Computed values

formula; space group; case; functional; energy relative to the unstrained cell [meV/atom]; uniaxial stress, positive in tension [GPa]
TiMo6Al; Pm-3; -3% uniaxial strain along [111]; PET-OMat-S (machine-learned potential); 10.50; -7.035